Calculated properties

At the r2SCAN meta-GGA level, Fe4Pt5Al (space group P4/mmm) shows a shear modulus of 92.1 GPa, a Young's modulus of 242 GPa, a Poisson ratio of 0.31, a density of 14.5 g/cm³, a hydrostatic bulk modulus of 214 GPa and a universal anisotropy index of 0.53.
According to r2SCAN meta-GGA, La$_2$FeCuN (space group P4/mmm) has a shear modulus of 40.9 GPa, a Young's modulus of 106 GPa, a Poisson ratio of 0.30, a density of 6.77 g/cm³, a hydrostatic bulk modulus of 87.1 GPa and a universal anisotropy index of 1.3.
At the r2SCAN meta-GGA level, MoPd8 (space group I4/mmm) shows a shear modulus of 69.3 GPa, a Young's modulus of 187 GPa, a Poisson ratio of 0.35, a density of 11.8 g/cm³, a hydrostatic bulk modulus of 201 GPa and a universal anisotropy index of 0.89.
At the r2SCAN meta-GGA level, NiP$_4$ (space group P2$_1$/c) shows a shear modulus of 60.5 GPa, a Young's modulus of 151 GPa, a Poisson ratio of 0.25, a density of 4.02 g/cm³, a hydrostatic bulk modulus of 97.7 GPa and a universal anisotropy index of 0.36.
At the r2SCAN+U level, MgNiO3 (space group Pnma) shows a shear modulus of 116 GPa, a Young's modulus of 293 GPa, a Poisson ratio of 0.26, a density of 4.96 g/cm³, a hydrostatic bulk modulus of 203 GPa and a universal anisotropy index of 0.26.
At the r2SCAN meta-GGA level, ZrCu$_2$ (space group P6/mmm) shows a shear modulus of 53.8 GPa, a Young's modulus of 142 GPa, a Poisson ratio of 0.32, a density of 7.99 g/cm³, a hydrostatic bulk modulus of 128 GPa and a universal anisotropy index of 0.16.
According to r2SCAN meta-GGA, La$_2$PdGa$_2$ (space group C2/m) has a shear modulus of 26.6 GPa, a Young's modulus of 70.6 GPa, a Poisson ratio of 0.33, a density of 7.39 g/cm³, a hydrostatic bulk modulus of 67.5 GPa and a universal anisotropy index of 3.2.
According to r2SCAN+rVV10, CsLaTe4 (space group P4/nbm) has a shear modulus of 15.5 GPa, a Young's modulus of 39.2 GPa, a Poisson ratio of 0.27, a density of 5.53 g/cm³, a hydrostatic bulk modulus of 27.1 GPa and a universal anisotropy index of 0.93.